Computed values

[DFT (r2SCAN)] Pr2NiSn6 (space group Cmmm), (151) surface, no spin: surface formation energy = 0.85 J m-2
[r²SCAN+rVV10] mercury beryllium telluride HgBe₃Te₄ (space group Pmn2₁), (230) surface: surface formation energy = 0.41 J m-2
[DFT (r2SCAN)] Be₂AsN₃ (space group Cmc2₁), Hᵢ: E_bind (single H interstitial) = -2.28 eV, relaxation volume of one H interstitial = 8.2 Å³, change in total magnetic moment of the cell on adding one H atom = 1 Bohr magnetons
[DFT (r2SCAN)] intermetallic ScHfZn₄ (space group F-43m), V_Hf[0]: vacancy-induced change in total magnetic moment = -2.11 Bohr magnetons
[DFT (r2SCAN)] Hf₂Si₂AsTe (space group Pmma): density = 8.91 g/cm^3, E_hull (compound itself excluded from the hull) = 61 meV per atom, cohesive energy = 5.25 eV/atom, N(E_F) = 0.30 per eV per atom
[the study of doping limits (r²SCAN, against HSE06's band edges)] InGaTeO₆ (space group P-31c): p-type doping limit relative to the valence band maximum = 1.59 eV, n-type Fermi-level limit below E_C = -0.92 eV
[DFT (r2SCAN)] CsSc3Te5 (space group C2/m): G = 18 GPa, Young's modulus = 44 GPa
[DFT (r2SCAN)] scandium arsenide Sc₅As₂ (space group Cmcm): specific surface energy of the easiest face in its most favourable termination = 0.95 J m-2
[DFT (r2SCAN)] lanthanum nickel boride LaNi₄B (space group P6/mmm): G = 71 GPa, Young's modulus = 186 GPa
[DFT (r2SCAN)] intermetallic PtBe₃ (space group I4/mmm): net magnetic moment μ = 0.00 μB/atom
[DFT (r2SCAN)] Lu₇AgGe₄O₂₀ (space group P2₁/c): net magnetic moment μ = 0.00 μB/atom
[HSE06, with the vacuum from r²SCAN+rVV10] Bi₃B₅O₁₂ (space group Pnma), (001) surface: HSE06 electron affinity of the most stable surface = 4.07 eV
[DFT (r2SCAN)] copper nickel oxide Cu₇NiO₄ (space group R-3m): V/N = 12.5 Å³ per atom
[DFT (r2SCAN)] ScAsTe (space group P2₁3), (100) surface, slab: large: E_ads(H) from r2SCAN = 0.44 eV, CO adsorption energy using the regularized-restored SCAN (r²SCAN) functional = -0.72 eV, difference in adsorption energy (H minus CO) at the r2SCAN level = 1.16 eV
[DFT (r2SCAN)] intermetallic ScGa₂Al (space group P4/mmm): E_form = -0.50 eV/atom
[DFT (r2SCAN)] strontium niobium selenide SrNb₂Se₄ (space group Pbcm): E_form = -1.40 eV/atom